Relaxed structures from a DFT study of Si2H6 adsorbed on Si-terminated tetragonal WSi2(112) precovered with 16.9 F per nm²

They can include metastable forms and reference structures, such as a clean host or a free molecule. Learned potentials proposed many of the starting structures, and made any amorphous part.

A slab (F21H6Si62W24), relaxed in rev-vdW-DF2 with the first 48 atoms held:
113
Lattice="12.8777 0 0 -3.2607 9.6582 0 0 0 27.5" pbc="T T F"
Si 3.079 3.092 6
Si 9.518 3.092 6
Si -0.154 6.311 6
Si 6.285 6.311 6
Si 3.051 9.531 6
Si 9.49 9.531 6
Si 5.51 2.3 6.67
Si 11.949 2.3 6.67
Si 2.276 5.519 6.67
Si 8.715 5.519 6.67
Si -0.957 8.739 6.67
Si 5.482 8.739 6.67
W 1.479 1.485 7.322
W 7.918 1.485 7.322
W 4.685 4.705 7.322
W 11.124 4.705 7.322
W 1.451 7.924 7.322
W 7.89 7.924 7.322
Si 3.887 0.671 7.973
Si 10.326 0.671 7.973
Si 0.654 3.89 7.973
Si 7.093 3.89 7.973
Si 3.86 7.109 7.973
Si 10.299 7.109 7.973
Si 3.085 3.098 8.643
Si 9.524 3.098 8.643
Si -0.148 6.317 8.643
Si 6.29 6.317 8.643
Si 3.057 9.537 8.643
Si 9.496 9.537 8.643
W 5.493 2.283 9.294
W 11.932 2.283 9.294
W 2.26 5.503 9.294
W 8.699 5.503 9.294
W -0.973 8.722 9.294
W 5.465 8.722 9.294
Si 1.462 1.468 9.946
Si 7.901 1.468 9.946
Si 4.668 4.688 9.946
Si 11.107 4.688 9.946
Si 1.435 7.907 9.946
Si 7.874 7.907 9.946
Si 3.893 0.676 10.616
Si 10.332 0.676 10.616
Si 0.66 3.896 10.616
Si 7.099 3.896 10.616
Si 3.866 7.115 10.616
Si 10.304 7.115 10.616
W 9.505 3.078 11.232
W -0.162 6.296 11.239
W 6.263 6.303 11.216
W 3.037 9.52 11.234
W 9.468 9.51 11.236
W 3.068 3.079 11.251
Si 5.413 8.746 11.903
Si 8.725 5.434 12.043
Si -1.031 8.675 11.97
Si 11.883 2.25 12.067
Si 5.455 2.258 12.078
Si 2.241 5.468 12.053
Si 1.449 1.484 12.448
Si 7.914 1.51 12.476
Si 4.711 4.732 12.542
Si 11.16 4.71 12.51
Si 1.453 7.927 12.469
Si 7.869 7.873 12.583
W 3.857 0.642 13.247
W 10.289 0.65 13.215
W 10.317 7.127 13.218
W 3.866 7.205 13.159
W 0.721 3.896 13.266
W 7.146 3.924 13.258
Si 6.189 6.258 13.735
Si -0.634 5.824 14.371
Si 2.511 8.93 14.416
Si 2.417 2.259 14.452
Si 8.866 2.421 14.474
Si 5.687 8.612 14.512
Si 8.971 8.984 14.471
Si -0.845 8.593 14.623
F 3.032 6.287 15.004
F 0.404 7.109 14.971
F 0.357 0.537 15.07
Si 5.093 1.679 15.092
Si 11.328 1.898 15.072
F -0.256 2.956 15.059
F 5.929 3.127 15.058
F 10.285 3.396 15.103
Si 2.164 4.856 15.103
F 9.327 6.115 15.077
F 6.61 0.774 15.159
F 3.593 4.015 15.331
Si 8.02 5.143 15.42
F -1.115 5.397 15.85
F 8.472 8.415 15.899
F 2.205 8.483 15.941
F 8.486 1.969 15.974
F 2.069 2.097 16.014
F 6.932 6.111 16.141
F 5.488 8.576 16.101
F -1.035 8.748 16.206
F 11.275 1.575 16.619
F 4.726 1.651 16.631
F 1.595 4.973 16.578
F 8.542 4.405 16.727
H 4.267 6.171 17.352
H 7.005 0.084 18.231
Si 4.418 6.661 18.757
H 1.771 8.449 18.828
H 5.874 6.867 19.015
Si 3.224 8.65 19.106
H 3.916 5.589 19.668
H 3.385 9.066 20.531

A slab (F21H6Si62W24), relaxed in rev-vdW-DF2 with the first 48 atoms held:
113
Lattice="12.8777 0 0 -3.2607 9.6582 0 0 0 27.5" pbc="T T F"
Si 3.079 3.092 6
Si 9.518 3.092 6
Si -0.154 6.311 6
Si 6.285 6.311 6
Si 3.051 9.531 6
Si 9.49 9.531 6
Si 5.51 2.3 6.67
Si 11.949 2.3 6.67
Si 2.276 5.519 6.67
Si 8.715 5.519 6.67
Si -0.957 8.739 6.67
Si 5.482 8.739 6.67
W 1.479 1.485 7.322
W 7.918 1.485 7.322
W 4.685 4.705 7.322
W 11.124 4.705 7.322
W 1.451 7.924 7.322
W 7.89 7.924 7.322
Si 3.887 0.671 7.973
Si 10.326 0.671 7.973
Si 0.654 3.89 7.973
Si 7.093 3.89 7.973
Si 3.86 7.109 7.973
Si 10.299 7.109 7.973
Si 3.085 3.098 8.643
Si 9.524 3.098 8.643
Si -0.148 6.317 8.643
Si 6.29 6.317 8.643
Si 3.057 9.537 8.643
Si 9.496 9.537 8.643
W 5.493 2.283 9.294
W 11.932 2.283 9.294
W 2.26 5.503 9.294
W 8.699 5.503 9.294
W -0.973 8.722 9.294
W 5.465 8.722 9.294
Si 1.462 1.468 9.946
Si 7.901 1.468 9.946
Si 4.668 4.688 9.946
Si 11.107 4.688 9.946
Si 1.435 7.907 9.946
Si 7.874 7.907 9.946
Si 3.893 0.676 10.616
Si 10.332 0.676 10.616
Si 0.66 3.896 10.616
Si 7.099 3.896 10.616
Si 3.866 7.115 10.616
Si 10.304 7.115 10.616
W 9.503 3.069 11.247
W -0.165 6.299 11.247
W 3.032 9.519 11.234
W 9.469 9.511 11.243
W 3.054 3.075 11.257
W 6.28 6.307 11.298
Si -1.019 8.686 11.949
Si 5.419 8.729 11.902
Si 5.436 2.237 12.045
Si 11.875 2.247 12.05
Si 8.725 5.43 12.044
Si 2.234 5.463 12.053
Si 1.43 1.481 12.458
Si 7.879 1.494 12.463
Si 4.659 4.678 12.514
Si 11.15 4.708 12.512
Si 1.455 7.924 12.462
Si 7.9 7.907 12.483
W 3.848 0.647 13.246
W 7.124 3.884 13.222
W 3.89 7.207 13.182
W 10.325 7.16 13.209
W 10.288 0.636 13.255
W 0.69 3.909 13.265
Si 6.033 6.066 13.876
Si -0.627 5.859 14.348
Si 2.409 2.291 14.436
Si 2.476 8.94 14.4
Si 8.903 8.868 14.44
Si 8.897 2.327 14.461
Si 5.473 8.75 14.535
Si -0.836 8.613 14.596
F -0.465 3.05 15.044
F 5.929 3.14 15.032
F 2.984 6.295 15.028
F 0.384 7.168 14.995
Si 11.553 1.624 15.11
Si 5.087 1.698 15.086
Si 2.121 4.866 15.095
Si 8.455 4.861 15.081
F 9.385 6.228 15.073
F 6.591 0.811 15.19
F 9.888 3.871 15.182
F 6.748 6.781 15.212
F 0.159 0.717 15.253
F 3.555 4.007 15.293
F -1.102 5.462 15.841
F 2.2 8.507 15.936
F 2.043 2.116 15.999
F 8.48 2.067 15.999
F 8.529 8.43 15.95
F 5.282 8.809 16.125
F -1.136 8.816 16.159
F 4.697 1.697 16.621
F 11.132 1.659 16.636
F 7.971 4.811 16.588
F 1.581 4.95 16.585
H 4.816 5.851 16.877
Si 4.923 6.088 18.351
H 3.565 8.975 18.529
H 6.299 6.596 18.626
H 1.935 7.168 18.632
H 4.747 4.764 19.02
Si 3.29 7.613 19.072
H 3.317 7.673 20.564

A slab (F21H6Si62W24), relaxed in rev-vdW-DF2 with the first 48 atoms held:
113
Lattice="12.8777 0 0 -3.2607 9.6582 0 0 0 27.5" pbc="T T F"
Si 3.079 3.092 6
Si 9.518 3.092 6
Si -0.154 6.311 6
Si 6.285 6.311 6
Si 3.051 9.531 6
Si 9.49 9.531 6
Si 5.51 2.3 6.67
Si 11.949 2.3 6.67
Si 2.276 5.519 6.67
Si 8.715 5.519 6.67
Si -0.957 8.739 6.67
Si 5.482 8.739 6.67
W 1.479 1.485 7.322
W 7.918 1.485 7.322
W 4.685 4.705 7.322
W 11.124 4.705 7.322
W 1.451 7.924 7.322
W 7.89 7.924 7.322
Si 3.887 0.671 7.973
Si 10.326 0.671 7.973
Si 0.654 3.89 7.973
Si 7.093 3.89 7.973
Si 3.86 7.109 7.973
Si 10.299 7.109 7.973
Si 3.085 3.098 8.643
Si 9.524 3.098 8.643
Si -0.148 6.317 8.643
Si 6.29 6.317 8.643
Si 3.057 9.537 8.643
Si 9.496 9.537 8.643
W 5.493 2.283 9.294
W 11.932 2.283 9.294
W 2.26 5.503 9.294
W 8.699 5.503 9.294
W -0.973 8.722 9.294
W 5.465 8.722 9.294
Si 1.462 1.468 9.946
Si 7.901 1.468 9.946
Si 4.668 4.688 9.946
Si 11.107 4.688 9.946
Si 1.435 7.907 9.946
Si 7.874 7.907 9.946
Si 3.893 0.676 10.616
Si 10.332 0.676 10.616
Si 0.66 3.896 10.616
Si 7.099 3.896 10.616
Si 3.866 7.115 10.616
Si 10.304 7.115 10.616
W 9.505 3.072 11.236
W -0.164 6.299 11.245
W 3.036 9.517 11.24
W 9.47 9.508 11.246
W 3.054 3.074 11.257
W 6.272 6.31 11.285
Si 5.419 8.74 11.892
Si 5.452 2.227 12.046
Si 8.727 5.427 12.042
Si 2.225 5.469 12.046
Si -1.023 8.682 11.952
Si 11.875 2.25 12.053
Si 1.431 1.478 12.457
Si 7.91 1.514 12.503
Si 4.65 4.662 12.495
Si 11.151 4.708 12.515
Si 1.452 7.926 12.465
Si 7.89 7.901 12.494
W 3.854 0.642 13.249
W 10.293 0.634 13.242
W 7.11 3.898 13.216
W 10.326 7.148 13.213
W 3.885 7.221 13.191
W 0.694 3.906 13.267
Si 5.985 6.072 13.822
Si 2.417 2.287 14.433
Si -0.636 5.839 14.368
Si 2.472 8.941 14.42
Si 8.915 8.879 14.43
Si 8.983 2.489 14.466
Si 5.461 8.802 14.495
Si -0.837 8.6 14.597
F 5.932 3.136 15.03
F 10.05 3.701 14.969
F 2.984 6.294 15.026
F 0.379 7.156 15.004
Si 11.545 1.642 15.108
Si 5.093 1.693 15.088
F -0.388 3.018 15.052
Si 2.123 4.862 15.096
Si 8.122 5.121 15.147
F 9.409 6.151 15.087
F 0.153 0.681 15.244
F 6.599 0.808 15.201
F 3.559 4.006 15.294
F 6.944 6.477 15.381
F -1.104 5.432 15.857
F 8.507 8.4 15.922
F 2.045 2.105 15.993
F 8.497 2.092 15.954
F 2.204 8.503 15.955
F 5.359 8.702 16.095
F -1.135 8.81 16.16
F 4.7 1.7 16.623
F 11.16 1.653 16.644
F 1.585 4.947 16.586
F 8.089 4.689 16.669
H 4.849 5.772 16.899
Si 5.048 5.59 18.373
H 7.77 7.231 18.427
H 5.622 4.226 18.573
H 3.701 5.653 19.014
H 5.851 8.603 19.02
Si 6.482 7.261 19.181
H 6.762 7.021 20.627

A slab (F21H6Si62W24), relaxed in rev-vdW-DF2 with the first 48 atoms held:
113
Lattice="12.8777 0 0 -3.2607 9.6582 0 0 0 27.5" pbc="T T F"
Si 3.079 3.092 6
Si 9.518 3.092 6
Si -0.154 6.311 6
Si 6.285 6.311 6
Si 3.051 9.531 6
Si 9.49 9.531 6
Si 5.51 2.3 6.67
Si 11.949 2.3 6.67
Si 2.276 5.519 6.67
Si 8.715 5.519 6.67
Si -0.957 8.739 6.67
Si 5.482 8.739 6.67
W 1.479 1.485 7.322
W 7.918 1.485 7.322
W 4.685 4.705 7.322
W 11.124 4.705 7.322
W 1.451 7.924 7.322
W 7.89 7.924 7.322
Si 3.887 0.671 7.973
Si 10.326 0.671 7.973
Si 0.654 3.89 7.973
Si 7.093 3.89 7.973
Si 3.86 7.109 7.973
Si 10.299 7.109 7.973
Si 3.085 3.098 8.643
Si 9.524 3.098 8.643
Si -0.148 6.317 8.643
Si 6.29 6.317 8.643
Si 3.057 9.537 8.643
Si 9.496 9.537 8.643
W 5.493 2.283 9.294
W 11.932 2.283 9.294
W 2.26 5.503 9.294
W 8.699 5.503 9.294
W -0.973 8.722 9.294
W 5.465 8.722 9.294
Si 1.462 1.468 9.946
Si 7.901 1.468 9.946
Si 4.668 4.688 9.946
Si 11.107 4.688 9.946
Si 1.435 7.907 9.946
Si 7.874 7.907 9.946
Si 3.893 0.676 10.616
Si 10.332 0.676 10.616
Si 0.66 3.896 10.616
Si 7.099 3.896 10.616
Si 3.866 7.115 10.616
Si 10.304 7.115 10.616
W 9.508 3.075 11.225
W -0.164 6.3 11.241
W 6.26 6.304 11.216
W 3.039 9.52 11.24
W 9.47 9.506 11.242
W 3.063 3.08 11.258
Si 5.411 8.753 11.899
Si 8.728 5.424 12.039
Si -1.03 8.676 11.962
Si 11.881 2.25 12.063
Si 5.464 2.253 12.071
Si 2.236 5.471 12.051
Si 1.439 1.48 12.455
Si 7.928 1.532 12.511
Si 4.704 4.726 12.536
Si 11.157 4.71 12.514
Si 1.452 7.928 12.47
Si 7.853 7.859 12.539
W 3.859 0.646 13.244
W 10.301 0.635 13.22
W 7.127 3.93 13.245
W 10.313 7.135 13.223
W 3.866 7.215 13.166
W 0.706 3.909 13.271
Si 6.161 6.238 13.738
Si 2.424 2.284 14.433
Si -0.651 5.829 14.389
Si 2.506 8.943 14.418
Si 8.982 2.489 14.471
Si 5.618 8.661 14.507
Si 8.899 8.875 14.452
Si -0.828 8.593 14.599
F 10.154 3.615 14.888
F 5.925 3.142 15.047
F 3.033 6.291 15.019
F 0.373 7.148 15.012
Si 5.102 1.689 15.085
Si 11.531 1.666 15.101
F -0.33 2.995 15.054
Si 2.148 4.868 15.103
F 9.308 6.129 15.076
F 6.618 0.8 15.161
F 0.127 0.636 15.271
F 3.574 4.012 15.333
Si 8.025 5.119 15.415
F 8.538 2.015 15.943
F -1.123 5.413 15.87
F 8.397 8.36 15.903
F 2.214 8.505 15.948
F 2.043 2.091 15.987
F 6.896 6.092 16.092
F 5.42 8.595 16.094
F -1.109 8.83 16.159
F 4.721 1.667 16.621
F 11.164 1.672 16.64
F 1.59 4.982 16.582
F 8.517 4.432 16.76
H 10.118 6.874 17.747
H 6.592 8.006 18.478
H -2.89 9.146 18.589
Si 9.741 7.711 18.925
Si 7.489 7.383 19.494
H 7.181 5.923 19.573
H -2.255 7.329 20.068
H 7.205 8.001 20.823

A slab (F21H6Si62W24), relaxed in rev-vdW-DF2 with the first 48 atoms held:
113
Lattice="12.8777 0 0 -3.2607 9.6582 0 0 0 27.5" pbc="T T F"
Si 3.079 3.092 6
Si 9.518 3.092 6
Si -0.154 6.311 6
Si 6.285 6.311 6
Si 3.051 9.531 6
Si 9.49 9.531 6
Si 5.51 2.3 6.67
Si 11.949 2.3 6.67
Si 2.276 5.519 6.67
Si 8.715 5.519 6.67
Si -0.957 8.739 6.67
Si 5.482 8.739 6.67
W 1.479 1.485 7.322
W 7.918 1.485 7.322
W 4.685 4.705 7.322
W 11.124 4.705 7.322
W 1.451 7.924 7.322
W 7.89 7.924 7.322
Si 3.887 0.671 7.973
Si 10.326 0.671 7.973
Si 0.654 3.89 7.973
Si 7.093 3.89 7.973
Si 3.86 7.109 7.973
Si 10.299 7.109 7.973
Si 3.085 3.098 8.643
Si 9.524 3.098 8.643
Si -0.148 6.317 8.643
Si 6.29 6.317 8.643
Si 3.057 9.537 8.643
Si 9.496 9.537 8.643
W 5.493 2.283 9.294
W 11.932 2.283 9.294
W 2.26 5.503 9.294
W 8.699 5.503 9.294
W -0.973 8.722 9.294
W 5.465 8.722 9.294
Si 1.462 1.468 9.946
Si 7.901 1.468 9.946
Si 4.668 4.688 9.946
Si 11.107 4.688 9.946
Si 1.435 7.907 9.946
Si 7.874 7.907 9.946
Si 3.893 0.676 10.616
Si 10.332 0.676 10.616
Si 0.66 3.896 10.616
Si 7.099 3.896 10.616
Si 3.866 7.115 10.616
Si 10.304 7.115 10.616
W 9.508 3.075 11.225
W -0.164 6.299 11.241
W 6.26 6.304 11.215
W 3.039 9.52 11.24
W 9.47 9.506 11.241
W 3.063 3.08 11.259
Si 5.411 8.754 11.899
Si 8.728 5.424 12.039
Si -1.03 8.676 11.962
Si 11.881 2.25 12.064
Si 5.464 2.253 12.072
Si 2.236 5.471 12.051
Si 1.439 1.48 12.455
Si 7.928 1.531 12.511
Si 4.705 4.727 12.536
Si 11.157 4.71 12.515
Si 1.453 7.927 12.47
Si 7.853 7.859 12.54
W 3.858 0.646 13.245
W 10.3 0.634 13.219
W 7.127 3.93 13.245
W 10.313 7.135 13.223
W 3.868 7.215 13.165
W 0.706 3.91 13.273
Si 6.165 6.239 13.737
Si 2.425 2.286 14.432
Si -0.652 5.83 14.392
Si 2.507 8.943 14.418
Si 8.981 2.489 14.47
Si 5.624 8.657 14.51
Si 8.898 8.873 14.457
Si -0.831 8.592 14.599
F 10.155 3.613 14.887
F 5.923 3.141 15.048
F 3.043 6.291 15.015
F 0.375 7.147 15.008
Si 5.1 1.688 15.086
Si 11.53 1.668 15.094
F -0.331 2.996 15.058
Si 2.15 4.873 15.102
F 9.308 6.129 15.078
F 6.618 0.799 15.162
F 0.126 0.638 15.268
F 3.57 4.009 15.34
Si 8.025 5.119 15.417
F 8.535 2.017 15.942
F -1.127 5.42 15.873
F 8.406 8.355 15.907
F 2.215 8.502 15.947
F 2.041 2.086 15.985
F 6.889 6.086 16.092
F 5.438 8.587 16.099
F -1.116 8.817 16.161
F 4.719 1.665 16.622
F 11.151 1.665 16.631
F 1.593 5.005 16.58
F 8.523 4.435 16.761
H 0.044 3.311 18.218
H -2.972 9.283 18.155
H 2.258 2.613 18.925
Si 0.804 2.574 19.271
Si 0.05 0.36 19.431
H 11.464 0.334 19.728
H -2.487 9.307 20.527
H 0.608 3.277 20.573

A slab (F21Si60W24), relaxed in rev-vdW-DF2 with the first 48 atoms held:
105
Lattice="12.8777 0 0 -3.2607 9.6582 0 0 0 27.5" pbc="T T F"
Si 3.079 3.092 6
Si 9.518 3.092 6
Si -0.154 6.311 6
Si 6.285 6.311 6
Si 3.051 9.531 6
Si 9.49 9.531 6
Si 5.51 2.3 6.67
Si 11.949 2.3 6.67
Si 2.276 5.519 6.67
Si 8.715 5.519 6.67
Si -0.957 8.739 6.67
Si 5.482 8.739 6.67
W 1.479 1.485 7.322
W 7.918 1.485 7.322
W 4.685 4.705 7.322
W 11.124 4.705 7.322
W 1.451 7.924 7.322
W 7.89 7.924 7.322
Si 3.887 0.671 7.973
Si 10.326 0.671 7.973
Si 0.654 3.89 7.973
Si 7.093 3.89 7.973
Si 3.86 7.109 7.973
Si 10.299 7.109 7.973
Si 3.085 3.098 8.643
Si 9.524 3.098 8.643
Si -0.148 6.317 8.643
Si 6.29 6.317 8.643
Si 3.057 9.537 8.643
Si 9.496 9.537 8.643
W 5.493 2.283 9.294
W 11.932 2.283 9.294
W 2.26 5.503 9.294
W 8.699 5.503 9.294
W -0.973 8.722 9.294
W 5.465 8.722 9.294
Si 1.462 1.468 9.946
Si 7.901 1.468 9.946
Si 4.668 4.688 9.946
Si 11.107 4.688 9.946
Si 1.435 7.907 9.946
Si 7.874 7.907 9.946
Si 3.893 0.676 10.616
Si 10.332 0.676 10.616
Si 0.66 3.896 10.616
Si 7.099 3.896 10.616
Si 3.866 7.115 10.616
Si 10.304 7.115 10.616
W 9.504 3.069 11.246
W -0.165 6.298 11.248
W 3.032 9.519 11.232
W 9.468 9.51 11.244
W 3.054 3.076 11.258
W 6.279 6.307 11.297
Si -1.02 8.685 11.949
Si 5.419 8.73 11.899
Si 5.436 2.238 12.045
Si 8.726 5.428 12.042
Si 11.876 2.248 12.051
Si 2.235 5.466 12.055
Si 1.428 1.48 12.456
Si 7.878 1.495 12.462
Si 4.661 4.68 12.519
Si 11.153 4.707 12.512
Si 1.456 7.926 12.463
Si 7.895 7.901 12.486
W 3.847 0.647 13.245
W 7.126 3.883 13.219
W 3.889 7.212 13.183
W 10.325 7.159 13.209
W 10.288 0.636 13.252
W 0.697 3.91 13.268
Si 6.033 6.067 13.883
Si -0.625 5.858 14.346
Si 2.4 2.283 14.435
Si 2.472 8.94 14.408
Si 8.894 8.864 14.438
Si 8.902 2.332 14.455
Si 5.463 8.761 14.528
Si -0.838 8.61 14.595
F -0.458 3.043 15.045
F 5.928 3.144 15.028
F 3.001 6.301 15.039
F 0.384 7.167 14.993
Si 11.551 1.621 15.113
Si 5.083 1.703 15.082
Si 2.136 4.869 15.106
Si 8.45 4.857 15.085
F 9.377 6.225 15.073
F 6.588 0.816 15.187
F 9.892 3.865 15.163
F 0.149 0.702 15.273
F 3.567 4.027 15.342
F 6.668 6.678 15.3
F -1.108 5.46 15.837
F 8.489 8.41 15.934
F 2.197 8.512 15.944
F 2.037 2.113 15.998
F 8.483 2.066 15.991
F 5.275 8.812 16.117
F -1.137 8.812 16.158
F 4.695 1.702 16.617
F 11.124 1.665 16.637
F 7.998 4.782 16.599
F 1.565 4.969 16.583
